Simulation summary

With r²SCAN+rVV10, we obtain for a short-circuited metal-insulator-metal stack (metal: Pt(111), insulator: wurtzite Al0.67Sc0.33N(0001)) (8 cation planes thick, ordered alloy with zigzag chains of the rarer cation, fcc Pt strained to fit the film, single domain, with 1 N added for each outermost cation at its top interface, polarized toward the top interface, planes counted from the interface that the polarization points away from) (remark: not checked against measurements) a density of states at the Fermi level in cation plane 7 of 0.0011 per eV per cation and a density of states at the Fermi level in cation plane 8 of 0.010 per eV per cation.

With LDA + Kubo-Greenwood on PBEsol geometries, we obtain for a random distribution of interstitial oxygen in NiSi2 (nickel disilicide) (Fm-3m) (12.1 defects per 100 lattice sites, static lattice, directionally averaged) (remark: not checked against measurements; many defects may have changed form on relaxing; not fully relaxed) a residual resistivity of 204 μΩ cm and a residual resistivity per defect concentration of 17 μΩ cm per % of sites.

Calculations on Ru(C6H6)(TMM)-based thermal ALD of Ru on a Ru(0001) substrate with H2O as the reactant gas (doses: 10 Pa for 2 s then 100 Pa for 10 s, with 5 s purges, tmm: trimethylenemethane) with a mean-field microkinetic model on optB88-vdW//rev-vdW-DF2 (worse than guessing on published processes) (remark: this model missed its lab check; the model has no sink for the precursor's carbon, so any that stays limits growth; self-limited growth) yield a net Ru growth per cycle (300 °C) of 3.0 atoms/nm² and a net Ru growth per cycle (400 °C) of 3.0 atoms/nm².

With PBEsol (partly with r²SCAN force constants) + T-matrix and Boltzmann transport, we obtain for W on Zn's site in ZnInGaO4 (R3m) (ordered model, charge +4, no free-carrier scattering, 1e20 defects/cm³, 300 K, relaxation-time approximation) (remark: the same calculation in r2SCAN missed its lab check on dopants that give free carriers; the defect's scattering is probably a little low; the real, disordered material conducts heat much less well) a phonon frequency (below which 50% of the heat is carried) of 1.1 THz and a phonon mean free path (below which 50% of the heat is carried) of 380 nm.

With RPA@PBEsol//r²SCAN+rVV10, we obtain for atomic O adsorbed on bare Ir(111) (coverage 0.98 per nm²) an adsorption energy (negative if bound) of -4.13 eV.

Calculations on Ca5Pt3 (I4/mcm) (after r2SCAN structural relaxation) with r²SCAN + Boltzmann transport with a constant mean free path (remark: not checked against measurements) yield a transverse orbital magnetoresistance Δρ/ρ (averaged over three axes, with field times mean free path at 100 T nm) of 2.9 %, a transverse orbital magnetoresistance Δρ/ρ (averaged over three axes, with field times mean free path at 1000 T nm) of 86 %, a longitudinal orbital magnetoresistance Δρ/ρ (averaged over three axes, with field times mean free path at 100 T nm) of 1.2 % and a longitudinal orbital magnetoresistance Δρ/ρ (averaged over three axes, with field times mean free path at 1000 T nm) of 26 %.

Calculations on the gas-phase dissociative ionization e⁻ + SnCpMe3 → SnCpMe2 + CH3⁺ + 2 e⁻ with PBE0-D3(BJ)//ωB97X-D3(BJ) (remark: not checked against measurements) yield a thermochemical threshold energy at 0 K of 12.79 eV.

With r²SCAN+rVV10, we obtain for t-phase HfO2 (P42/nmc) with 6.25% La (cation-site basis) and 1.56% compensating O vacancies (O-site basis) (epitaxial constraint: polar phase (001), biaxial strain -1%, orientation of lowest energy for this phase, 1 SQS, Hf30La2O63) (remark: the tetragonal cell is distorted, and is tetragonal only on average) a mean Bader charge of La of 2.15 e, a mean Bader charge of Hf of 2.73 e and a mean Bader charge of O of -1.37 e.

With CCSD(T)//PBE0-D3(BJ), we obtain for the gas-phase reaction MoO2Cl2(NCMe) → MoO2Cl2 + MeCN (NCMe: acetonitrile) a bond dissociation enthalpy at 298 K of 37.2 kJ/mol.

Calculations on a Mo atom (in ClMoO2; bonded to 2 O and Cl, and to 2 N of the surface) of reacted MoO2Cl2 (split into ClMoO2 (on Al and N) and Cl (on Al)) on clean AlN(10-10) slab (adsorbed at a surface density of 1.08 × 10¹⁴ per cm²) with PBEsol ΔSCF on r²SCAN+rVV10 geometries (remark: its lab check passed, but had no case like this; its calibration, in a metal, may not carry over; other products may be lower; less sure, as electrons probably drifted into a level that the hole pulls down; functionals disagree widely; less sure for a transition metal in a compound) yield a core-level Mo 3d5/2 binding energy (from the vacuum level of the adsorbate-free surface, calibrated to one measured line) of 235.91 eV.

With r²SCAN+rVV10//rev-vdW-DF2, we obtain for SiBrI_ad → SiBr_ad + I_ad on TiSi2(021) (C49 phase, Si termination, axes b > c > a) (remark: the same calculation in rev-vdW-DF2 missed its lab check; the saddle has no imaginary mode on a rigid slab) an activation barrier from the adsorbed reactant of 0.01 eV.

With optB88-vdW//rev-vdW-DF2, we obtain for the reaction C2H5* → CH3CH* + H* on Co/Si-terminated CoSi(100) (remark: not checked against measurements) a reaction energy (each species adsorbed separately) of 0.38 eV.

With r²SCAN with HSE06 band edges, we obtain for an As_i center in tetragonal barium titanate (P4mm) (remark: the perfect host is probably unstable at 0 K; a lower state may be missing; an unsure finite-size correction; a charge may not be stable; the host's gap is unsure) a transition level above valence band (+5/+4) of 1.08 eV and a transition level below conduction band (+5/+4) of 2.23 eV.

Calculations on the gas-phase reaction Nb(nPr)Cl4 → NbCl4 + nPr with ωB97M-V//PBE0-D3(BJ) (remark: not checked against measurements) yield a bond dissociation enthalpy at 298 K of 147.6 kJ/mol, a Gibbs energy of reaction at 298 K and 1 bar of 89 kJ/mol, a Gibbs energy of reaction at 500 K and 1 bar of 48 kJ/mol and a Gibbs energy of reaction at 700 K and 1 bar of 8 kJ/mol.

With PBEsol + Boltzmann transport with a constant mean free path, we obtain for YRu2P2 (I4/mmm) (after r2SCAN structural relaxation) (remark: not checked against measurements) a transverse orbital magnetoresistance Δρ/ρ (averaged over three axes, with field times mean free path at 100 T nm) of 0.93 %, a transverse orbital magnetoresistance Δρ/ρ (averaged over three axes, with field times mean free path at 1000 T nm) of 19 %, a longitudinal orbital magnetoresistance Δρ/ρ (averaged over three axes, with field times mean free path at 100 T nm) of 0.52 % and a longitudinal orbital magnetoresistance Δρ/ρ (averaged over three axes, with field times mean free path at 1000 T nm) of 10 %.

With HSE06-D3(BJ)//r²SCAN+rVV10, we obtain for (dimethylamino)trimethylsilane adsorbed on hydroxylated m-HfO2(-111) (2.3 terminal OH/nm², 2.3 bridging OH/nm²) (A = 1.31 nm² per cell) (remark: not checked against measurements) a molecular adsorption energy (negative if bound) of -1.32 eV.